Computed values

## Rb2NiF6 [Fm-3m]
DFT-r2SCAN results
density ρ: 3.84 g/cm³
formation energy ΔE_cp relative to the most competing phases: -119 meV atom⁻¹
cohesive energy per atom: 3.77 eV atom⁻¹

## TlSnF3 [R-3]
optB86b-vdW results
density ρ: 5.41 g/cm³

## Ba2CaAl2Si2 [Immm]
DFT-PBE results
density ρ: 3.46 g/cm³
formation energy ΔE_cp relative to the most competing phases: 32 meV atom⁻¹
cohesive energy per atom: 3.47 eV atom⁻¹
electronic DOS g(E_F): 0.34 per eV per atom

## PtIn [P6/mmm]
DFT-PBE results
density ρ: 12.17 g/cm³
cohesive energy per atom: 4.42 eV atom⁻¹
electronic DOS g(E_F): 0.28 per eV per atom

## LaI2 [C2/m]
r2SCAN+rVV10 results
density ρ: 5.28 g/cm³
formation energy ΔE_cp relative to the most competing phases: 37 meV atom⁻¹
cohesive energy per atom: 4.00 eV atom⁻¹

## UCoGa5 [P4/mmm]
DFT-r2SCAN results
density ρ: 8.93 g/cm³
formation energy ΔE_cp relative to the most competing phases: -30 meV atom⁻¹
cohesive energy per atom: 3.86 eV atom⁻¹
electronic DOS g(E_F): 0.46 per eV per atom
expt.: density 8.88 g/cm³ (HoGa5Co type, single crystal, X-ray density, X-ray diffraction)

## LiAlO2 [P63mc]
DFT-r2SCAN results
density ρ: 3.41 g/cm³
formation energy ΔE_cp relative to the most competing phases: 20 meV atom⁻¹
cohesive energy per atom: 5.66 eV atom⁻¹
expt.: LiAlO2 (phase not stated): density 2.554 g/cm³

## Ba2ThC6 [Cmmm]
r2SCAN+rVV10 results
density ρ: 5.31 g/cm³
formation energy ΔE_cp relative to the most competing phases: 58 meV atom⁻¹
cohesive energy per atom: 6.50 eV atom⁻¹
electronic DOS g(E_F): 0.23 per eV per atom

## Li2MgPb [F-43m]
DFT-r2SCAN results
density ρ: 5.03 g/cm³
cohesive energy per atom: 2.26 eV atom⁻¹
electronic DOS g(E_F): 0.084 per eV per atom

## LiLa2Ir3 [R-3m]
DFT-PBE results
density ρ: 12.57 g/cm³
formation energy ΔE_cp relative to the most competing phases: 29 meV atom⁻¹
cohesive energy per atom: 5.90 eV atom⁻¹
electronic DOS g(E_F): 0.61 per eV per atom

## Ag3SBr [R3]
DFT-r2SCAN results
density ρ: 6.46 g/cm³
formation energy ΔE_cp relative to the most competing phases: 13 meV atom⁻¹
cohesive energy per atom: 2.82 eV atom⁻¹

## Y2O2(CO3) [Cmcm]
DFT-r2SCAN results
density ρ: 4.62 g/cm³
formation energy ΔE_cp relative to the most competing phases: 32 meV atom⁻¹
cohesive energy per atom: 6.82 eV atom⁻¹

## Nd2NiSb2 [P-4m2]
DFT-r2SCAN results
density ρ: 7.33 g/cm³
formation energy ΔE_cp relative to the most competing phases: 19 meV atom⁻¹
electronic DOS g(E_F): 0.16 per eV per atom

## Li4NCl [R-3m]
DFT-r2SCAN results
density ρ: 1.71 g/cm³
formation energy ΔE_cp relative to the most competing phases: -7 meV atom⁻¹
cohesive energy per atom: 3.07 eV atom⁻¹

## Zr3Nb2Ga3B [P63/mcm]
DFT-r2SCAN results
density ρ: 7.32 g/cm³
formation energy ΔE_cp relative to the most competing phases: 55 meV atom⁻¹
cohesive energy per atom: 5.59 eV atom⁻¹
electronic DOS g(E_F): 0.74 per eV per atom

## K2Cd2O3 [P21/c]
DFT-r2SCAN results
density ρ: 4.58 g/cm³
formation energy ΔE_cp relative to the most competing phases: 0 meV atom⁻¹
cohesive energy per atom: 3.05 eV atom⁻¹

## Ga2Al2SeS5 [Cm]
optB86b-vdW results
density ρ: 3.70 g/cm³
formation energy ΔE_cp relative to the most competing phases: 56 meV atom⁻¹

## CsRbZnO2 [Ima2]
DFT-r2SCAN results
density ρ: 5.06 g/cm³
cohesive energy per atom: 3.13 eV atom⁻¹

## Ac4Ir16B16H [P1], no spin
DFT-r2SCAN results
density ρ: 14.19 g/cm³
cohesive energy per atom: 6.75 eV atom⁻¹
electronic DOS g(E_F): 0.253 per eV per atom

## TaRhTe4 [Pmn21]
r2SCAN+rVV10 results
density ρ: 8.27 g/cm³
formation energy ΔE_cp relative to the most competing phases: -20 meV atom⁻¹
cohesive energy per atom: 4.50 eV atom⁻¹
electronic DOS g(E_F): 0.13 per eV per atom

## Ba2ScInO5 [Ima2]
DFT-r2SCAN results
density ρ: 5.74 g/cm³
formation energy ΔE_cp relative to the most competing phases: 10 meV atom⁻¹
cohesive energy per atom: 5.62 eV atom⁻¹

## ThZnPN [P4/nmm]
r2SCAN+rVV10 results
density ρ: 8.00 g/cm³
formation energy ΔE_cp relative to the most competing phases: 27 meV atom⁻¹
cohesive energy per atom: 5.44 eV atom⁻¹

## Y2Ti5AlSi2 [I4/mmm]
DFT-r2SCAN results
density ρ: 4.35 g/cm³
formation energy ΔE_cp relative to the most competing phases: 22 meV atom⁻¹
cohesive energy per atom: 5.00 eV atom⁻¹
electronic DOS g(E_F): 0.49 per eV per atom

## Na3VO4 [Pmn21]
DFT-r2SCAN results
density ρ: 2.60 g/cm³
formation energy ΔE_cp relative to the most competing phases: -101 meV atom⁻¹
cohesive energy per atom: 4.75 eV atom⁻¹
expt.: Na3VO4 (cubic): density 2.722 g/cm³

## HfPoS [Pnma]
DFT-r2SCAN results
density ρ: 7.88 g/cm³
formation energy ΔE_cp relative to the most competing phases: -3 meV atom⁻¹
cohesive energy per atom: 5.07 eV atom⁻¹
electronic DOS g(E_F): 0.13 per eV per atom

## PbSn2O6 [P-31m]
r2SCAN+rVV10 results
density ρ: 7.99 g/cm³
formation energy ΔE_cp relative to the most competing phases: 78 meV atom⁻¹
cohesive energy per atom: 4.58 eV atom⁻¹

## wurtzite ZnO [P63mc]
r2SCAN+rVV10 results
density ρ: 5.77 g/cm³
formation energy ΔE_cp relative to the most competing phases: -954 meV atom⁻¹
cohesive energy per atom: 3.93 eV atom⁻¹
expt.: density 5.606 g/cm³ (bulk), cohesive energy 3.8 eV per atom (heat of atomization, solid oxide)

## Zn2SnF6 [P-31m]
DFT-r2SCAN results
density ρ: 4.80 g/cm³
formation energy ΔE_cp relative to the most competing phases: 47 meV atom⁻¹
cohesive energy per atom: 3.76 eV atom⁻¹

## LiSi2BO6 [C2]
DFT-r2SCAN results
density ρ: 2.66 g/cm³
formation energy ΔE_cp relative to the most competing phases: 36 meV atom⁻¹
cohesive energy per atom: 6.23 eV atom⁻¹

## NaCaAs [Pnma]
r2SCAN+rVV10 results
density ρ: 3.17 g/cm³
formation energy ΔE_cp relative to the most competing phases: -29 meV atom⁻¹
cohesive energy per atom: 3.17 eV atom⁻¹

## InCl [Cmcm]
r2SCAN+rVV10 results
density ρ: 4.31 g/cm³
formation energy ΔE_cp relative to the most competing phases: 20 meV atom⁻¹
cohesive energy per atom: 2.97 eV atom⁻¹
expt.: InCl (P213): density 4180 kg/m³ (298 K), cohesive energy 2.95 eV per atom

## Ti2TcCo [Fm-3m]
DFT-r2SCAN results
density ρ: 7.54 g/cm³
formation energy ΔE_cp relative to the most competing phases: -37 meV atom⁻¹
cohesive energy per atom: 5.60 eV atom⁻¹
electronic DOS g(E_F): 0.32 per eV per atom